Simulation summary

crystal; system; method; remark; result
Nd-substituted polar orthorhombic ZrO2 with Nd on 6.25% of cation sites and 1.56% of the O sites vacant to compensate it; 0% biaxially strained (001) film, disorder represented by a single Zr30Nd2O63 SQS, concerted polarization flip, polar and spacer layers exchanging roles; LDA; not checked against measurements; "switching barrier 30.8 meV per formula unit; energy of the reversed state relative to the start, with the dopants left in place 23.0 meV per formula unit; spontaneous polarization (half the charge switched along c) 48.5 μC/cm²"
polar Pca2₁ HfO2 with cation-site fractions of 3.12% Sr and 3.12% Mo; stress-free, single Hf30SrMoO64 special quasirandom structure, collective polarization reversal through the Pbcm intermediate with oxygen crossing the cation planes; HSE06 on r²SCAN+rVV10 geometries; not checked against measurements; switching barrier 183.1 meV per formula unit
wurtzite GaN with 8.33% Zn and 8.33% Hf on the cation sublattice; (0001) film, +2% biaxial strain, one Ga40Zn4Hf4N48 SQS, lowest-barrier unconstrained switching path found, 48 f.u.; r²SCAN+rVV10; "not checked against measurements; a harder search found a lower structure"; switching barrier 99.6 meV per formula unit
In-substituted wurtzite ZnO (cation-site fraction 8.33%) with compensating cation vacancies (cation-site fraction 4.17%); zero stress, single Zn42In4O48 SQS, homogeneous polarization switching via the nonpolar h-BN-like phase; r²SCAN+rVV10; not checked against measurements; "switching barrier 67.4 meV per formula unit; energy of the reversed state relative to the start, with the dopants left in place -4.2 meV per formula unit; spontaneous polarization (half the charge switched along c) 77.2 μC/cm²"
wurtzite AlN with P on 2.08% of the anion sites; stress-free, Al48PN47 cell, uniform polarization reversal through the layered hexagonal structure; r²SCAN+rVV10; not checked against measurements; "switching barrier 245.4 meV per formula unit; energy of the reversed state relative to the start, with the dopants left in place 0.0 meV per formula unit; spontaneous polarization (half the charge switched along c) 133.5 μC/cm²"
polar Pca2₁ ZrO2 with cation-site fractions of 3.12% Sr and 6.25% Ta; zero stress, single Zr29Ta2SrO64 SQS, lowest-energy unconstrained switching path found, 32 f.u. reversed; HSE06 on r²SCAN+rVV10 geometries; not checked against measurements; switching barrier 29.9 meV per formula unit
wurtzite GaN with In on 8.33% of the cation sites; (0001) film at +3% biaxial strain, one quasi-random Ga44In4N48 cell, uniform polarization reversal through the layered hexagonal structure; r²SCAN+rVV10; not checked against measurements; "switching barrier 425.3 meV per formula unit; energy of the reversed state relative to the start, with the dopants left in place 0.0 meV per formula unit; spontaneous polarization (half the charge switched along c) 120.5 μC/cm²"
ferroelectric orthorhombic ZrO2 (space group Pca21) with 1.56% of the anion sites occupied by S; Zr32O63S cell at zero stress, coherent polarization reversal via the tetragonal structure; LDA; "not checked against measurements; probably an upper bound"; switching barrier 46.9 meV per formula unit